interstitial H at the coincidence interface of Si-terminated NiSi2(111) with N-terminated TiN(111), one solute atom per 0.88 nm², matched at 7:12 surface cells, rotated by 10.9°, TiN strained by -2.8% and -2.8% | RPBE (remark: the same calculation in r2SCAN missed its lab check; an idealized interface, with no sites tried inside the TiN; the conductor would break within itself first; the fracture surfaces are metastable) | change in Griffith work of interfacial separation per solute atom (Rice-Wang, negative if embrittling), solute on the TiN fracture surface: -1.27 eV
splitting of Ta(CH3)3Cl2* into Ta(CH3)2Cl2* and CH3* on the silicon-terminated (10-12) face of TaSi2 already carrying 6.5 adsorbed iodine atoms per square nanometer, 1.53 nm² cell | harmonic transition-state theory on r2SCAN+rVV10//rev-vdW-DF2 (remark: the same calculation in rev-vdW-DF2 missed its lab check on clean surfaces' barriers; the surface itself rearranges; the layer rearranges into a higher form than its reference, and a lower one may exist; the search may have missed a lower arrangement of the layer; only an estimate, as no saddle converged; may be too fast, as any rise to the separated fragments isn't counted) | log10 of the reactive sticking coefficient at 300 °C, neglecting site blocking by the layer: -18.4
N2 adsorbed on bare hexagonal La2O3(0001), coverage 0.83 per nm², intact | ωB97M-V//r2SCAN+rVV10 | adsorption energy (negative if bound): -0.20 eV
amorphous In-Ga-Zn oxide (In:Ga:Zn = 1:3:6), metal with a share of the trapped electrons at interstitial H (charge -1; with two electrons trapped on metals) | r2SCAN ΔSCF (remark: not checked against measurements; a learned potential made the glass; without the cell's charged background, about 0.2 eV higher per unit of positive charge; some sites may ionize in a larger cell; most sites include a lasting rearrangement of the glass; most sites are probably less stable than at charge +1) | mean In 3d core-level binding-energy shift over 17 In sites (relative to the In mean in the defect-free film): -0.41 eV | minimum In 3d core-level shift (CLS) across 17 In sites, referenced to the mean In binding energy in the defect-free film: -1.02 eV | In 3d binding energy minus its mean over In atoms in the defect-free film, highest of 17 sites where the atom in question is In: -0.02 eV | mean In 3d core-level binding-energy shift over the 6 sites bonded to 3 O (relative to the In mean in the defect-free film): -0.21 eV | mean In 3d core-level binding-energy shift over the 10 sites bonded to 4 O (relative to the In mean in the defect-free film): -0.53 eV | mean Zn 2p core-level binding-energy shift over 29 Zn sites (relative to the Zn mean in the defect-free film): -0.10 eV
wurtzite aluminum nitride, H_i-Ca_Al pair, in its lowest form at each charge | hybrid DFT (HSE06) (remark: not checked against measurements) | hydrostatic strain-induced shift in formation energy for charge state q = +1 at ΔV/V = -1.5%, with E_F at the valence band maximum: 278 meV | hydrostatic strain-induced shift in formation energy for charge state q = +1 at ΔV/V = +1.5%, with E_F at the valence band maximum: -273 meV | E_form(ε_biax = -2%) − E_form(ε_biax = 0), (001) plane, q = +1, E_F = E_V: 406 meV | E_form(ε_biax = +2%) − E_form(ε_biax = 0), (001) plane, q = +1, E_F = E_V: -431 meV | formation energy at -1% strain under [100] uniaxial stress relative to the unstrained crystal, charge state +1, energetically most favourable orientation, Fermi level at the valence band maximum: 66 meV | formation energy at +1% strain under [100] uniaxial stress relative to the unstrained crystal, charge state +1, energetically most favourable orientation, Fermi level at the valence band maximum: -76 meV
clean Si-Co-Si trilayer-terminated CoSi2(111), C atom (bonded to 3 H and N) of intact adsorbed HNEtMe, coverage 0.91 per nm² | r2SCAN ΔSCF on r2SCAN+rVV10 geometries (remark: not checked against measurements) | core-level C 1s binding-energy shift (relative to C bonded to 3 H and N in gaseous HNEtMe, after adding the adsorbate-free surface's work function): -0.02 eV | initial-state part of the C 1s shift (relative to C bonded to 3 H and N in gaseous HNEtMe, after adding the adsorbate-free surface's work function): 2.21 eV | final-state (screening) part of the C 1s shift (relative to C bonded to 3 H and N in gaseous HNEtMe, after adding the adsorbate-free surface's work function): -2.23 eV
otherwise adsorbate-free GaN(10-10) surface, reaction NH3(g) + Cl* → NH2* + HCl(g) (exchange with a surface group; the molecule's H atom bonds to the surface group's Cl atom, and the rest of the molecule stays on the surface) at a surface Ga atom, a neighbouring N bears H, 1.32 nm² cell | RPBE//r2SCAN+rVV10 (remark: not checked against measurements) | pre-reaction adsorption energy, negative when bound: -1.22 eV | reaction energy from separated reactants to separated products: 1.42 eV | product-complex energy relative to the separated reactants (products adsorbed, not yet desorbed): 1.27 eV | E_des of the gaseous product: 0.16 eV
an adatom of Ni on the S face on free-standing monolayer MoSSe (Janus 2H) | r2SCAN+rVV10 (remark: not checked against measurements) | binding energy of the free neutral atom to the sheet (positive if bound): 3.34 eV
adsorbate-free Ni (111) facet, surface Ni atom (bonded to H and 9 Ni, and to N of the adsorbate; 0.2 Å above the adsorbate-free surface's top heavy atom) beside the adsorbed product of the step N2H4 → NHNH2* + H* (N2H4 dissociates at a bond to H), coverage 1.20 per nm² | RPBE ΔSCF on r2SCAN+rVV10 geometries (remark: its calibration, in a metal, may not carry over; the product may have lower forms; about the mean of a spin-split line) | binding energy of the Ni 2p3/2 photoemission line (zero at the Fermi level, calibrated using one measured line): 852.22 eV
Si(100)-(2×1) with the dangling bond of every dimer atom saturated by one F, N atom (bonded to 2 C and Zr; one of 2 alike) of intact adsorbed ZrCp(NMe2)3, coverage 0.85 per nm² | PBEsol ΔSCF on r2SCAN+rVV10 geometries (remark: not checked against measurements; at best metastable, as a reacted form is lower) | ΔE_B(N 1s) referenced to the mean of 3 N atoms bonded to 2 C and Zr in gas-phase CpZr(NMe2)3: 0.62 eV
cubic trimolybdenum silicide (Pm-3n), Ag_Si defect, rich limits set by the pure elements or spontaneous vacancies, ignoring other compounds | DFT (r2SCAN) (remark: not checked against measurements) | solution energy of Ag under Mo-rich conditions, relative to bulk Ag: 1.48 eV | solution energy of Ag under Si-rich conditions, relative to bulk Ag: 2.81 eV
bare (111)-oriented Rh, band of the rock of CH3 bonded to In (the 2nd highest in wavenumber of 3 such; one mode per cell) at the reacting site after the step InMe3 → InMe2* + Me*, 1.0 nm² cell | r2SCAN+rVV10 (remark: not checked against measurements; the product may have lower forms) | IR band intensity per simulation cell (electric field along the surface normal): 0.0 km/mol
vapor-phase conversion of WH2Cl4 and AlH3 into WH3Cl3 and AlH2Cl by exchange of ligands | PW6B95-D3(BJ)//ωB97X-D3(BJ) (remark: not checked against measurements) | ΔH_rxn at 298 K: -116.5 kJ mol⁻¹
the gas-phase protolysis WH2Cp2 + CH3C(O)OH → WH2(CH3C(O)O)Cp + CpH | PBE0-D3(BJ)//ωB97X-D3(BJ) (remark: the same calculation in ωB97M-V missed its lab check on activation energies; the saddle lies below the separated products) | enthalpy of activation at 298 K (singlet pathway, from separated reactants): 138.9 kJ mol⁻¹
bare RuO2(110) surface, ordered monolayer of the amine C8H19N (R-NH2 → RNH2*, R = octyl), 3.4 molecules per nm², 2 per cell | rev-vdW-DF2 (remark: this kind of calculation missed its lab check; r2SCAN+rVV10's magnetism here may be an artefact; without spin, though the layer may be magnetic) | height of the monolayer's topmost atom above that of the uncoated surface, excluding hydrogen atoms: 6.8 Å
thermal ALD of W on W(110) from W(CO)6, then H2O2, doses: 10 Pa for 2 s then 100 Pa for 10 s, with 5 s purges | a mean-field microkinetic model on optB88-vdW//rev-vdW-DF2 (worse than guessing on published processes) (remark: this model missed its lab check; the model has no sink for the precursor's carbon, so any that stays limits growth; saturation is unsure, as dense layers rebuild the surface; self-limited growth) | net W atom uptake per ALD cycle at 300 °C: 3.6 atoms/nm²
missing O atom near the Si(110) interface with nitrided SiO2, 3.4 Å into the amorphous SiO2 from interface 1, at a site bonded to 2 Si | DFT (r2SCAN) (remark: one site in one model; one charge is only metastable; the same calculation in HSE06 missed its lab check) | defect level (+2/+1) above E_V of silicon: -0.28 eV | defect level (+2/0) above E_V of silicon: -1.03 eV | defect level (+1/0) above E_V of silicon: -1.78 eV
Cu (Fm-3m), Ni-H pair (Ni on Cu's site and interstitial H), 108-site supercell, 3.99 Å apart, sharing 1 host neighbour, H beside 6 Cu | DFT (r2SCAN) | d_min(H-Cu): 1.82 Å
tetragonal Nb4N3 (I4/mmm), Ca_Nb defect, the lowest of the inequivalent sites | RPBE on r2SCAN geometries (remark: not checked against measurements) | Ca impurity formation energy, referenced to bulk Ca and bulk Nb: 0.54 eV
amorphous InGaZnO4 with 6.9 OH per nm², band of the Ga-O stretch of O bonded to Ga and Si (mixed with the Si-O stretch of O bonded to Ga and Si; 2 modes per cell) at the reacting site after the step O-H* + O-SiH2(NEt2)* → (O)2SiH2* + HNEt2 (earlier: SiH2(NEt2)2 binds at O-H and loses NEt2 as HNEt2), 1.2 nm² cell | rev-vdW-DF2 (remark: not checked against measurements; one small patch, and a learned potential made the glass; the product may have lower forms) | IR band intensity per simulation cell (electric field along the surface normal): 15 km/mol
Ga2O3 with an amorphous structure, O atom (of a hydroxyl; neighbours Ga at 1.96 Å (which has 5 O), Ga at 2.05 Å (6 O), Ga at 2.14 Å (5 O); H at 0.992 Å; 0.99 Å from the defect) at interstitial H (charge +1; as a hydroxyl; nearest metals Ga at 2.4 Å, Ga at 2.4 Å, Ga at 2.5 Å, Ga at 2.5 Å and Ga at 2.6 Å) | r2SCAN with a full core hole (remark: such values missed their lab check; a learned potential made the glass) | O K-edge XANES onset shift (same atom, with defect minus without): 1.86 eV | shift in the center of gravity of the O K-edge absorption relative to the same atom without the defect: 0.66 eV
gaseous [TaF5]2, name: tantalum pentafluoride dimer | binary-encounter-Bethe (BEB) theory on G0W0 levels//ωB97X-D3(BJ) (remark: not checked against measurements) | electron-impact total ionization cross section (TICS) at 500 eV: 11.4 Å² | electron-impact total ionization cross section (TICS) at 1000 eV: 7.33 Å²
(Be, Sn) co-doped layered hexagonal GaN with 12.5% Be and 12.5% Sn on the cation sites, layers held flat, stress-free, one quasi-random Ga36Be6Sn6N48 cell | DFT (r2SCAN) (remark: not checked against measurements) | energy referenced to the wurtzite polymorph: 413.1 meV per formula unit
amorphous gallium zinc oxide with an atomic Ga:Zn ratio of 1:1, O atom (bonded to 1 Ga and 3 Zn; 2.86 Å from the defect) at an O vacancy with one H 2.5 Å away (charge -1; as H on metal; the missing O was bonded to 1 Ga and 2 Zn; the metals nearest to the vacant site are Ga at 1.6 Å, Zn at 1.7 Å, Zn at 2.2 Å, Ga at 2.9 Å and Ga at 3.3 Å) | DFT (r2SCAN) (remark: not checked against measurements; a learned potential made the glass; metals trap two of the electrons; without the cell's charged background, about 0.2 eV higher per unit of positive charge; with the core hole its sign may differ) | O 1s binding energy shift without final-state effects, relative to the O average in the defect-free film: -0.28 eV | initial-state oxygen 1s core-electron binding energy minus that of the same atom without the defect: -0.20 eV